With r2SCAN+rVV10, we obtain for a neutral Ba vacancy defect ($\mathrm{Vac_{Ba}}$) in hexagonal antiperovskite Ba$_{3}$SbN (Ba-rich) a ΔE$_{f}$ of 3.22 eV.
With r²SCAN, we obtain for the Y–Sc complex ($\mathrm{Y_{Hf}}$–$\mathrm{Sc_{Hf}}$) in polar orthorhombic hafnia (Pca2$_{1}$, #29) (remark: the host may rearrange around Sc_Hf–Y_Hf(0)) an ε(0/-2) − E$_{v}$ of 0.21 eV.
With r2SCAN with HSE06 band edges, we obtain for a Hf interstitial ($\mathrm{Hf_{i}}$) in monoclinic Sr$_{2}$Hf$_{3}$O$_{8}$ (C2/m, #12) a zero-phonon line energy E$_{ZPL}$ for capture of a hole by the defect with charge +3 of 4.10 eV, a d$_{FC}$ (hole capture, initial charge state +3) of 1.07 eV, a free-to-bound emission peak (radiative hole capture, initial q = +3) of 3.03 eV and a luminescence band width at room temperature for capture of a hole by the defect with charge +3 of 0.69 eV.
With HSE06, we obtain for the (1 1 $\bar{2}$) monoclinic CaSn(AsO$_{4}$)$_{2}$ surface (C2/m, #12) (O-terminated, with O beneath, from the bulk band edges) an ionization potential of 8.72 eV.
Calculations on the (1 1 0) orthorhombic Th$_{3}$In$_{5}$ surface (Cmcm, #63) (In-terminated, with In and 2 Th beneath) with r²SCAN yield an electron work function of 3.72 eV.
Calculations on Dy on Ac's site in AcCl3 (P63/m) with r2SCAN+rVV10 with HSE06 band edges yield a PL FWHM (300 K, electron capture, initial charge +1) of 0.72 eV.
With r2SCAN+rVV10, we obtain for the (0 0 1) monoclinic VO$_{3}$ surface (C2/m, #12) (terminated by a half layer of O, with a half layer of O and 2 O beneath) an outward relaxation of surface O atoms relative to the slab center of 0.11 Å.
With r²SCAN, we obtain for Br migration by the vacancy mechanism in NaBr (rock-salt, charge +1) a single-hop diffusion barrier at the shortest hop distance of 4.21 Å of 0.78 eV.
With HSE06, we obtain for the (1 1 0) tetragonal copper(II) chromite surface (I4$_{1}$/amd, #141) (terminated by 2 O, with 2 Cr beneath, from the bulk band edges) a CBM depth below vacuum of 4.07 eV.
With r²SCAN, we obtain for orthorhombic silver sulphate (Fddd, #70) an energy above the convex hull of 0.0 meV per atom, an atomisation energy per atom of 3.85 eV per atom and a density ρ of 5.41 g/cm3. In experiments on it, the density is 5.5 g/cm³.
Calculations on a P vacancy defect ($\mathrm{Vac_{P}}$) in rhombohedral CdInPSe (R3m, #160) (in the growth that favours it most) with r2SCAN+rVV10 with HSE06 band edges (remark: further charges may be stable) yield a midgap formation energy of 1.93 eV.
With r2SCAN+rVV10, we obtain for the random-alloy phase of GeSnSe (37.5% Ge) (Pnma, #62) a ΔE$_{mix}$ of 6.1 meV per atom, an interaction parameter of mixing Ω$_{mix}$ of 0.052 eV per shared site, a density ρ of 5.77 g/cm3 and a (V − V$_{Vegard}$)/V$_{Vegard}$ of 0.5 %.
With r²SCAN, we obtain for β-silver aluminum oxide a formation enthalpy of -2.10 eV per atom.
Calculations on the (1 0 0) monoclinic PtGeSeS$_{2}$ surface (C2/m, #12) (S-terminated, with PtS beneath, from the bulk band edges) with HSE06 yield an ionization potential of 6.25 eV.
Calculations on the (1 1 0) orthorhombic tantalum(V) nitride surface (Cmcm, #63) (terminated by 2 N, with N beneath) with r²SCAN yield a computed band gap at the surface of 1.46 eV.
With r2SCAN+rVV10, we obtain for the (11-1) surface of VSe4 (C2/c) (ending in 2 Se over Se, from the bulk band edges) an ionization potential of 5.05 eV.
With HSE06, we obtain for vanadium at the Ti position in monoclinic bismuth pyrotitanate (C2/m, #12) an ε(+1/0) − E$_{v}$ of 2.29 eV, an E$_{c}$ − ε(+1/0) of 1.57 eV, an ε(0/-1) − E$_{v}$ of 2.58 eV and an E$_{c}$ − ε(0/-1) of 1.28 eV.
With r²SCAN, we obtain for the (0 1 0) monoclinic NiSi$_{3}$P$_{3}$ surface (P2$_{1}$, #4) (P-terminated, with 2 P beneath) an electron work function of 5.38 eV.
With r²SCAN, we obtain for the (111) surface of SnS2 (Fd-3m) (ending in half a plane of Sn over 4 S) a surface formation energy of 0.39 J m-2.
Calculations on C at the P position ($\mathrm{C_{P}}$) in trigonal Mg$_{2}$ZnP$_{2}$ (P3m1, #156) (site 1c at 2/3 1/3 0.13, in the growth that favours it most) with r2SCAN with HSE06 band edges yield a formation energy E$_{f}$ of the defect with charge 0 for a Fermi level at the top of the valence band of 2.79 eV and a formation energy E$_{f}$ of the defect with charge -1 for a Fermi level at the top of the valence band of 2.81 eV.
Calculations on the Si–C complex ($\mathrm{Si_{N}}$–$\mathrm{C_{N}}$) in β-silicon nitride with HSE06 yield an ε(0/-2) − E$_{v}$ of 4.56 eV and an E$_{c}$ − ε(0/-2) of 1.22 eV.
With r2SCAN+rVV10 with HSE06 band edges, we obtain for a Ca vacancy defect ($\mathrm{Vac_{Ca}}$) in orthorhombic BaCaZnP$_{2}$ (Cmc2$_{1}$, #36) (in the growth that favours it most) (remark: further charges may be stable) a formation energy E$_{f}$ of the defect with charge +2 for a Fermi level at the top of the valence band of 2.29 eV, a formation energy E$_{f}$ of the defect with charge 0 for a Fermi level at the top of the valence band of 2.48 eV and a formation energy E$_{f}$ of the defect with charge -2 for a Fermi level at the top of the valence band of 2.96 eV.
With r2SCAN+rVV10, we obtain for tetragonal LaUO$_{2}$I$_{2}$ (P4mm, #99) a bulk layer spacing d of 9.15 Å and a distance of closest approach between atoms of different layers of 4.21 Å.
Calculations on Si at the Al position ($\mathrm{Si_{Al}}$) in orthorhombic ordered In$_{0.5}$Al$_{0.5}$N (Pmc2$_{1}$, #26) with HSE06 (remark: further charges may be stable) yield an ε(+1/0) − E$_{v}$ of 2.48 eV and an E$_{c}$ − ε(+1/0) of 0.03 eV.
Calculations on the (0 0 1) monoclinic Ba$_{3}$Si$_{2}$As$_{4}$ surface (C2/c, #15) (Si-terminated, with As beneath) with r2SCAN+rVV10 yield a surface formation energy of 0.49 J m-2.
With r²SCAN, we obtain for the (1 1 0) monoclinic Nd$_{3}$Si$_{2}$S$_{8}$Br surface (C2/c, #15) (terminated by a half layer of Br, with Nd beneath) a surface formation energy of 0.46 J m-2.
With r2SCAN+rVV10, we obtain for an isolated Ir solute atom in orthorhombic Y$_{5}$In$_{2}$Bi$_{2}$ (Cmce, #64) (remark: it replaces In) a solution energy referenced to the solute chemical potential at saturation of -0.12 eV and a solute-induced volume change of -11.1 Å³ per solute atom.
Calculations on the (0 0 1) tetragonal ordered Mg$_{0.2}$Cd$_{0.8}$Te surface (I$\bar{4}$m2, #119) (terminated by a half layer of Cd, with Te and Mg beneath, from the bulk band edges) with HSE06 yield a CBM depth below vacuum of 3.88 eV.
With DD-RSH-CAM, we obtain for Nb at the Zr position ($\mathrm{Nb_{Zr}}$) in orthorhombic Lu$_{2}$ZrO$_{5}$ (Cmcm, #63) an ε(+1/0) − E$_{v}$ of 4.91 eV, an E$_{c}$ − ε(+1/0) of 2.45 eV, an ε(0/-1) − E$_{v}$ of 5.92 eV, an E$_{c}$ − ε(0/-1) of 1.44 eV, an ε(-1/-3) − E$_{v}$ of 7.24 eV and an E$_{c}$ − ε(-1/-3) of 0.12 eV.
With r2SCAN+U, we obtain for the (10$\bar{1}$4) rhombohedral cobalt hexafluorozirconate surface (terminated by a half layer of F, with a half layer of F and CoZrF$_{2}$ beneath) a surface formation energy of 0.65 J m-2.
With r²SCAN, we obtain for the Sc–C complex ($\mathrm{Sc_{Zr}}$–$\mathrm{C_{O}}$) in monoclinic zirconium dioxide (P2$_{1}$/c, #14) a minimum energy found with respect to the nearest pair for charge -3 and defect–defect distance 4.63 Å of -0.36 eV and a minimum energy found with respect to the nearest pair for charge -3 and defect–defect distance 4.94 Å of -0.39 eV.
Calculations on Ge on Pd's site in PdGeS3 (C2/m) with r2SCAN+rVV10 with HSE06 band edges (remark: further charges may be stable) yield a ZPL (e⁻ capture at q = +1) of 1.37 eV, a relaxation energy for electron capture in charge state +1 of 0.16 eV, a mean phonon energy of the q → q − 1 electron-capture transition with q = +1 of 29 meV, a lower bound on the Huang–Rhys factor S for electron capture in charge state +1 of 5.5, a classical barrier for electron capture by multiphonon emission at a center of charge +1 of 2.25 eV and a peak emission energy E$_{em}$ for electron capture at charge +1 (if radiative) of 1.20 eV.